First-principles data

[r²SCAN+rVV10] hydroxyl-terminated α-Al2O3(0001) (15.3 μ-OH/nm²), band of the bend of CH bonded to two C and Ru (mixed with the C-C stretch of CH bonded to two C and Ru; the 3rd highest in wavenumber of 5 such; 3 modes per cell) at the reacting site after the step O-H* + Ru(EtCp)2 → O-Ru(EtCp)* + EtCpH, in-plane cell area of 1.4 nm² (remark: the product may have lower forms): fraction of the band's vibrational character from the assigned motion = 60 %
[r²SCAN on HSE06 geometries] m-ZrO2, S_O defect, charge +1, spin 1/2, on the O site with 3 Zr at a mean 2.09 Å, about C1 symmetry, nucleus: S with 2 O at 2.34 to 2.60 Å and 4 Zr at 2.45 to 2.94 Å, part of the defect and with the most spin (remark: this charge is never the stable one): quadrupole coupling constant (QCC) eQV_zz/h for sulfur-33 = -29.9 MHz, Voronoi spin population of the atom = 0.530 electrons
[DFT-r2SCAN] TaN [#189], ε-phase, tensile loading axis [0001], lateral and shear stresses relaxed (remark: past the first instability in r2SCAN): stiffness of the softest long-wavelength acoustic mode at a tensile strain of 20% = 39.7 GPa, stiffness of the softest long-wavelength acoustic mode at a tensile strain of 22.5% = -6.5 GPa, stiffness of the softest long-wavelength acoustic mode at a tensile strain of 25% = -59.9 GPa, stiffness of the softest long-wavelength acoustic mode at a tensile strain of 27.5% = -28.1 GPa
[DD-PBE0 on HSE06 geometries] monoclinic HfO2 [P21/c], S on O's site next to Sr on Hf's site, charge -1, spin 1/2, on the O site with 3 Hf at a mean 2.08 Å, about C1 symmetry, nucleus: O with 3 Hf at 2.09 to 2.15 Å, 2.56 Å from the atom with the most spin (remark: this charge is never the stable one): isotropic hyperfine parameter a for ¹⁷O = -9.89 MHz, anisotropic part b of the ¹⁷O hyperfine interaction (A∥ = a_iso + 2b) = -6.28 MHz, Voronoi spin population of the atom = 0.037 electrons
[DFT-HSE06] CuAu-type InGaAs2, C_As–Sn_In complex, alloy with ordered site occupancies, energetically preferred defect structure taken separately for each charge (remark: not checked against measurements): ΔEf (q = 0) at a hydrostatic volume change ΔV/V0 = -1.5% = -184 meV, ΔEf (q = 0) at a hydrostatic volume change ΔV/V0 = +1.5% = 177 meV, formation energy at -2% (001) biaxial strain relative to the unstrained crystal, q = 0 = -236 meV, formation energy at +2% (001) biaxial strain relative to the unstrained crystal, q = 0 = 226 meV, ΔE_form (-1% strain, uniaxial stress ∥ [100] of tetragonal cell, q = 0, most stable orientation) = -66 meV, ΔE_form (+1% strain, uniaxial stress ∥ [100] of tetragonal cell, q = 0, most stable orientation) = 47 meV
[HSE06 ΔSCF on r²SCAN+rVV10 geometries] bare AlN(10-10), C atom (bonded to O and Mo, and to N of the surface; C-O 1.29 Å, C-Mo 2.20 Å, C-surface N 1.44 Å) of intact adsorbed Mo(CO)6, coverage 1.08 per nm² (remark: not checked against measurements; a bond of the surface opens; less sure, as electrons probably drifted into a level that the hole pulls down): C 1s XPS binding-energy shift w.r.t. C bonded to O and Mo in gas-phase hexacarbonylmolybdenum(0) = -2.32 eV
[PBEsol on HSE06 geometries] wurtzite GaN [#186], Fe_Ga–Si_Ga complex, charge +1, spin 5/2, about C1 symmetry, nucleus: Ga with 4 N at 1.94 to 1.96 Å, 3.19 Å from the atom with the most spin (remark: the isotropic part lacks core polarization): Fermi contact term for ⁶⁹Ga = 10.1 MHz, Ga-69 dipolar hyperfine constant A_dip (A∥ = A_iso + 2A_dip) = 1.34 MHz
[r²SCAN with semicore states] gallium zinc oxide (amorphous, 1 Ga per 5 Zn), O atom (bonded to 1 Ga and 2 Zn at 1.84 to 1.96 Å) (the higher in coupling of 2 such), no defects, quench #4 (remark: such values missed their lab check; a learned potential made the glass): ¹⁷O quadrupolar coupling constant C_Q = 5.59 MHz
[r²SCAN on HSE06 geometries] diamond-cubic Ge [Fd-3m], Mg on Ge's site, at the measured lattice, charge -1, spin 1/2, about Cs symmetry, nucleus: Ge with 4 Ge at 2.42 to 2.46 Å, 2.42 Å from the atom with the most spin, mean of 2 alike (remark: not fully relaxed; probably depends on the cell's size; sensitive to the k-mesh): Voronoi spin population of the atom = 0.019 electrons
[ωB97M-V/SMD//B3LYP-D4] reaction in water in which H2O2, acting with NH3, oxidizes the Ge–Si bond of Ge(SiH3)3-SiH3 (a molecular model of SiGe), 3 extra waters included explicitly, relative to the preassociated etchant at 1 M, multistep oxidation path (remark: this method missed its lab check): complexation free energy at 25 °C (reactant complex minus separated reactants) = 28.7 kJ/mol, first transition-state free energy referenced to the reactants at infinite separation (silicon–oxygen bond formation, 25 °C) = 61.0 kJ/mol, G(INT1) − G(separated reactants) at 25 °C with the bond intact = 51.0 kJ/mol, ΔG(isolated reactants → transition state 2) for cleavage of the Ge–Si bond at 25 °C = 59.7 kJ/mol, Gibbs free energy of the second intermediate (bond cleaved, nothing in its place) relative to the separated reactants at 25 °C = 34.9 kJ/mol, ΔG_TS3 (relative to separated reactants, Ge-O formation, O-O cleavage, T = 25 °C) = 63.9 kJ/mol
[G0W0@ωB97X-D3(BJ)//ωB97X-D3(BJ)] gaseous Ga(acac), name: (acetylacetonato)gallium (remark: not checked against measurements): ionization energy of occupied level 2, counted from the highest, degenerate levels grouped = 9.0 eV, ionization energy of occupied level 3, counted from the highest, degenerate levels grouped = 10.0 eV, ionization energy of occupied level 4, counted from the highest, degenerate levels grouped = 11.8 eV, ionization energy of occupied level 5, counted from the highest, degenerate levels grouped = 12.5 eV, ionization energy of occupied level 6, counted from the highest, degenerate levels grouped = 13.2 eV, ionization energy of occupied level 7, counted from the highest, degenerate levels grouped = 13.8 eV
[ωB97M-V/C-PCM//B3LYP-D4] the aqueous cleavage of the Si-O bond of SiF3-OSi(OH)3 (a cluster model of SiO2) by HO2⁻ (keeping its O-O bond), 3 further explicit waters, etchant at 1 mol/L, an alternative to the lowest path found, associative path (remark: this method missed its lab check; the vibrations don't confirm a saddle): Gibbs energy of activation at 25 °C taken as the largest increase from the reactants or any preceding minimum = 53.8 kJ/mol
[r²SCAN-D4/SMD//B3LYP-D4] Si-C bond rupture in the SiF3-CF3 model cluster by HF(aq), representing a pristine or plasma-processed low-k film, 3 additional explicit H₂O, etchant at 1 mol L⁻¹, associative reaction path (remark: this method missed its lab check): complexation free energy at 25 °C (reactant complex minus separated reactants) = 31.4 kJ/mol, free energy ΔG of the reaction intermediate referenced to infinitely separated reactants (adduct, 25 °C) = -54.0 kJ/mol, second-transition-state Gibbs free energy relative to the reactant asymptote, Si-O forms, Si-C breaks and H transfer, 25 °C = 60.0 kJ/mol, G(product complex) − G(separated reactants) at 25 °C = -150.8 kJ/mol
[PBEsol on rescaled r²SCAN geometries] ZrB2 [P6/mmm], O trapped at a vacancy of Zr, O next to 2 B (remark: not checked against measurements): Eb of interstitial O to the vacancy (no ZPE, Eb > 0 for attraction) = 1.91 eV, O–vacancy binding energy (relative to interstitial O, positive for attraction, with r2SCAN ZPE correction) = 1.94 eV
[DFT-PBEsol] α-cristobalite SiO2(101) with a single-silanol density of 4.9 nm⁻², band of the torsion of OH bonded to Si (the 3rd highest in wavenumber of 3 such; one mode per cell) at the reacting site after the step Si-O-H* + HfCl4 → Si-O-HfCl3* + HCl (earlier: SiCl4 binds at O-H and loses Cl as HCl, then H2O replaces the grafted group's Cl with OH, releasing HCl (three times)), in-plane cell area of 1.6 nm² (remark: not checked against measurements; the product may have lower forms; less sure, as it couples to atoms that were held): out-of-plane IR intensity per cell = 2.1 km/mol
[r²SCAN ΔSCF on r²SCAN+rVV10 geometries] β-Si3N4(0001) with 6.0 Si-H and 6.0 NH per nm², O atom (in HO2; bonded to O, and to Si of the surface) of reacted O2 (turned into HO2 (with H from the slab, on Si)), adsorption density 0.67 nm⁻² (remark: its lab check passed, but had no case like this; other products may be lower; less sure, as electrons probably drifted into a level that the hole pulls down): O 1s BE (vs. E_vac of the adsorbate-free surface, one-point calibration to experiment) = 537.20 eV